Simulation summary

Formula & Symmetry & Case & Theory & Remark & Substitution energy E_sub [eV] \\
\hline
Pd₅Si & #63 & Al_Si, 1/6 substitution & r2SCAN & - & -0.46 \\
TiSnSe4 & P-3m1 & Hf substituting for Sn, 1 in 8 & PET-OMat-S (machine-learned potential) & doubtful: it includes the strain energy of another functional's geometry & -2.64 \\